Calculated properties

revTPSS predicts that a Te atom occupying an As lattice site (Te$_\text{As}$) (next to 4 Ga) in ordered In$_{0.5}$Ga$_{0.5}$P$_{0.5}$As$_{0.5}$ (space group R3m, no. 160) (1 of 8 replaced) (remark: doubtful: it includes the strain energy of another functional's geometry) has a substitution energy of 0.63 eV. r2SCAN predicts that the (010) surface plane of ordered Ta$_{0.5}$Nb$_{0.5}$Al$_{3}$ (space group C2/m, no. 12) (7.7 Å thick film) has an average DOS within approximately ±0.2 eV of the Fermi level of 0.521 states/eV per atom. PBEsol gives the (001) surface plane of iron trigallide (space group P4$_{2}$/mnm, no. 136) (6.5 Å thick film) a work function of 4.41 eV. In the lab, InSbSe3 (α, orthorhombic) shows a density of 6.07 g/cm³. r2SCAN+D3(BJ) predicts that InSbSe$_{3}$ (space group R3m, no. 160) has a cell length a of 4.001 Å, a c of 28.41 Å, a density ρ of 5.990 g cm⁻³, a nearest-neighbor distance averaged over all atoms of 2.755 Å and a mean interlayer distance of 9.468 Å. PBEsol gives hcp elemental silver (remark: doubtful) an average DOS within approximately ±0.4 eV of the Fermi level of 0.282 states/eV per atom. PBEsol predicts that a neutral native Hf interstitial (Hf$_\text{i}$) in ordered Sc$_{2}$Hf$_{0.5}$Zr$_{0.5}$O$_{5}$ (space group Pm, no. 6) (32-site supercell) has a maximum host-atom displacement Δr$_{max}$ of 0.831 Å. optB88-vdW gives neutral Cu in an interstitial position (Cu$_\text{i}$) in Cd$_{3}$SeTe$_{2}$ (space group C2, no. 5) (24-site supercell) an average DOS within approximately ±0.4 eV of the Fermi level of 0.166 states/eV per atom. PBE0@PBE predicts that the (100) surface of rutile HfO2 (space group P42/mnm) (12.0 Å film) has an ionization potential (IP) of 9.32 eV. r2SCAN gives ordered Ge$_{2.5}$Sn$_{0.5}$N$_{4}$ (space group Pm, no. 6) a computed largest spacing between adjacent energy levels near the Fermi level of 1.774 eV and a computed occupied-unoccupied gap of 1.774 eV. PBE+D3(BJ) gives ordered InS$_{0.5}$Se$_{0.5}$ (space group Cm, no. 8) a density ρ of 5.079 g cm⁻³, a nearest-neighbor distance averaged over all atoms of 2.569 Å, a cell length a of 16.59 Å, a lattice parameter b of 3.959 Å, a c of 6.854 Å and a β angle of the conventional unit cell of 98.34 degrees. In the lab, SiO2 (phase not stated) shows a mean surface energy of 0.307 J/m² (silica). PET-OMat-S (machine-learned potential) gives the (001) surface plane of low cristobalite (silicon dioxide) (8.8 Å thick film) a surface formation energy of 1.90 J/m². PW91 predicts that a Zr atom occupying a Hf lattice site (Zr$_\text{Hf}$) in NbHfC$_{2}$ (space group P4/mmm, no. 123) (1 of 8 replaced) has an average DOS within approximately ±0.4 eV of the Fermi level of 0.280 states/eV per atom. PBE predicts that a Bi atom occupying a Sn lattice site (Bi$_\text{Sn}$) in SnHgTi$_{2}$ (space group Pmmm, no. 47) (25% Bi doping) has an average DOS within approximately ±0.4 eV of the Fermi level of 0.806 states/eV per atom. PBE gives a P atom occupying a Ge lattice site (P$_\text{Ge}$) in PbSnGe$_{2}$ (space group P$\bar{4}$m2, no. 115) (12.5% P doping) a cell length a of 4.470 Å, a c of 6.353 Å, a doped-site bond distance d$_{avg}$, averaged over the 4 nearest neighbours of 2.741 Å and a lattice volume change on a per-atom basis of -0.153 %. PBE predicts that Al$_{2}$BaP$_{2}$ (space group P6$_{3}$/mmc, no. 194) has a ΔE$_{f}$ of -0.68 eV per atom. PW91 gives the (100) surface plane of Al$_{5}$Ni$_{2}$CoRh$_{2}$ (space group C2/m, no. 12) (17.6 Å thick film) (remark: doubtful: it includes the strain energy of another functional's geometry) a surface formation energy of 1.88 J/m². MACE-MPA-0 (machine-learned potential) gives the (100) surface of V2RuCoSi2 (space group Pmn21) (3.7 Å film) a surface formation energy of 2.13 J/m². PBEsol predicts that Al$_{2}$Ti$_{4}$CN (space group P$\bar{3}$m1, no. 164) has an average DOS within approximately ±0.2 eV of the Fermi level of 0.449 states/eV per atom. r2SCAN+rVV10 gives the (100) surface plane of BiGaNiIr (space group Pmn2$_{1}$, no. 31) (7.8 Å thick film) an average DOS within approximately ±0.2 eV of the Fermi level of 0.505 states/eV per atom. Experimentally, AlAs (zincblende, F-43m) has a bulk modulus of 77 GPa. GFN1-xTB (tight binding) gives wurtzite AlAs (space group P63mc) a B$_{0}$ of 67 GPa. PBEsol gives palladium ditelluride (space group Pa$\bar{3}$, no. 205) a cell length a of 6.565 Å. PET-OMAD-S (machine-learned potential) gives Sc2Al3Ga (space group R-3m) a ΔE$_{f}$ of -0.52 eV per atom. r2SCAN predicts that half-Heusler lithium zinc antimonide has an average volume per atom of 21.2 A^3/atom. SevenNet-l3i5 (machine-learned potential) gives W$_{2}$HfGeO$_{8}$ (space group Immm, no. 71) (remark: doubtful: it relaxed to a cell whose proportions differ from the given one's by over 8%) a B$_{0}$ of 216 GPa. LDA predicts that SnPbSr$_{3}$Ba$_{3}$O$_{2}$ (space group P$\bar{4}$m2, no. 115) has a computed band-gap energy of 0.00 eV. In the lab, Si3N4 (amorphous) shows a band gap of 5.0 eV (298 K). HSE06@PBE predicts that β-trisilicon tetranitride has a computed largest spacing between adjacent energy levels near the Fermi level of 5.718 eV and a computed occupied-unoccupied gap of 5.718 eV. PBE0@PBE predicts that the (010) surface of orthorhombic ZnSb (space group Pbca) (3.8 Å film) has an EA of 3.25 eV. PBEsol predicts that Zn$_{2}$Cd$_{3}$MgO$_{6}$ (space group P3m1, no. 156) (remark: doubtful) has a hole effective mass m$_{h}$* harmonically averaged over directions of 1.054 m₀. r2SCAN gives the (100) surface plane of MnP-type molybdenum monoarsenide (12.1 Å thick film) an average DOS within approximately ±0.2 eV of the Fermi level of 0.704 states/eV per atom. optB88-vdW predicts that bismuth oxysulphide (space group Fmmm, no. 69) has a computed largest spacing between adjacent energy levels near the Fermi level of 0.883 eV and a computed occupied-unoccupied gap of 0.883 eV. PBE+D3(BJ) gives a neutral S vacancy defect (v$_\text{S}$) (site 3 of 3) in ordered MoS$_{1.5}$Se$_{0.5}$ (space group Pmn2$_{1}$, no. 31) (24-site supercell) an average displacement of first-nearest-neighbor atoms away from the defect site of -0.026 Å and a maximum host-atom displacement Δr$_{max}$ of 0.055 Å. AM05 predicts that simple cubic elemental selenium has an average DOS within approximately ±0.4 eV of the Fermi level of 0.490 states/eV per atom.